According to HSE06, substitutional Tc on the Al site in α-Al2O3 (charge 0, spin 1, about C1 symmetry, nucleus: O with 3 Al at 1.83 to 1.98 Å and 1 Tc at 2.00 Å, 2.0 Å from the atom with the most spin) has an isotropic ¹⁷O HFCC of -0.57 MHz, an electron–nuclear dipolar coupling constant T for ¹⁷O (A∥ = A_iso + 2T) of 3.10 MHz, a ¹⁷O CQ of 2.73 MHz, an electric field gradient asymmetry parameter of 0.53, a spin-up minus spin-down electron count in the atom's Voronoi cell of 0.083 electrons and a PAW-sphere p spin population of the atom of 0.035 electrons.
According to PBEsol on HSE06 geometries, a pair made of substitutional N on the O site and substitutional Sn on the Hf site in monoclinic HfO2 (space group P21/c) (charge 0, spin 1/2, on the O site with 3 Hf at a mean 2.08 Å, about C1 symmetry, nucleus: O with 4 Hf at 2.14 to 2.25 Å, 3.0 Å from the atom with the most spin) (remark: this charge is never the stable one) has an isotropic ¹⁷O HFCC of -3.35 MHz, an electron–nuclear dipolar coupling constant T for ¹⁷O (A∥ = A_iso + 2T) of -2.58 MHz, a ¹⁷O CQ of -0.79 MHz and a spin-up minus spin-down electron count in the atom's Voronoi cell of 0.016 electrons.
According to DD-PBE0 on HSE06 geometries, a pair made of substitutional Ti on the Hf site and substitutional Y on the Zr site in HfZrO4 (space group Pc) (polar orthorhombic phase, Hf and Zr in alternate (001) planes, charge 0, spin 1/2, about C1 symmetry, nucleus: O with 1 Ti at 2.03 Å, 1 Hf at 2.11 Å, 1 O at 2.23 Å and 1 Y at 2.38 Å, with the most spin) (remark: a lower, rearranged state exists) has an isotropic ¹⁷O HFCC of -57.1 MHz, an electron–nuclear dipolar coupling constant T for ¹⁷O (A∥ = A_iso + 2T) of -77.1 MHz, a ¹⁷O CQ of -7.38 MHz and a spin-up minus spin-down electron count in the atom's Voronoi cell of 0.489 electrons.
According to DD-PBE0 on HSE06 geometries, substitutional Zr on the Y site in cubic Y2O3 (space group Ia-3) (charge 0, spin 1/2, on the Y site with 6 O at a mean 2.28 Å, about C3 symmetry, nucleus: O with 1 Zr at 2.17 Å and 3 Y at 2.26 to 2.32 Å, 2.17 Å from the atom with the most spin, mean of 3 alike) has an isotropic ¹⁷O HFCC of -6.73 MHz, an electron–nuclear dipolar coupling constant T for ¹⁷O (A∥ = A_iso + 2T) of -3.73 MHz, a ¹⁷O CQ of -0.92 MHz and a spin-up minus spin-down electron count in the atom's Voronoi cell of 0.059 electrons.
According to r2SCAN on HSE06 geometries, Si on Hf's site next to Y on Hf's site in HfSiO4 (space group I41/amd) (charge 0, spin 1/2, about Cs symmetry, nucleus: O with 1 Si at 1.70 Å and 1 Y at 2.50 Å, with the most spin) (remark: a lower, rearranged state exists; in a test radical the isotropic part was over 25% off the all-electron value) has an isotropic ¹⁷O HFCC of -87.2 MHz and an electron–nuclear dipolar coupling constant T for ¹⁷O (A∥ = A_iso + 2T) of -114 MHz.
At the HSE06 level, Al on Zr's site next to F on O's site in monoclinic ZrO2 (space group P21/c) (charge +1, spin 1/2, on the O site with 3 Zr at a mean 2.09 Å, about C1 symmetry, nucleus: O with 1 Al at 1.98 Å and 3 Zr at 2.15 to 2.34 Å, 2.68 Å from the atom with the most spin) (remark: a lower, rearranged state exists) shows an isotropic ¹⁷O HFCC of -2.37 MHz, an electron–nuclear dipolar coupling constant T for ¹⁷O (A∥ = A_iso + 2T) of -4.14 MHz, a ¹⁷O CQ of 1.20 MHz, an electric field gradient asymmetry parameter of 0.65, a spin-up minus spin-down electron count in the atom's Voronoi cell of 0.021 electrons and a PAW-sphere p spin population of the atom of 0.020 electrons.
At the DD-PBE0 on HSE06 geometries level, substitutional Tc on the In site in bixbyite In2O3 (space group Ia-3) (charge +1, spin 3/2, on the In site with 6 O at a mean 2.18 Å, about S6 symmetry, nucleus: O with 4 In at 2.15 to 2.20 Å, 4.51 Å from the atom with the most spin, mean of 6 alike) shows an isotropic ¹⁷O HFCC of -0.32 MHz, an electron–nuclear dipolar coupling constant T for ¹⁷O (A∥ = A_iso + 2T) of -0.13 MHz, a ¹⁷O CQ of 1.17 MHz and a spin-up minus spin-down electron count in the atom's Voronoi cell of 0.002 electrons.
According to PBEsol on HSE06 geometries, substitutional Re on the Mg site in B1 MgO (charge +3, spin 1, about D4h symmetry, nucleus: O with 6 Mg at 2.04 to 2.14 Å, 4.68 Å from the atom with the most spin, mean of 8 alike) has an isotropic ¹⁷O HFCC of -0.30 MHz, an electron–nuclear dipolar coupling constant T for ¹⁷O (A∥ = A_iso + 2T) of -0.23 MHz, a ¹⁷O CQ of -0.27 MHz and a spin-up minus spin-down electron count in the atom's Voronoi cell of 0.002 electrons.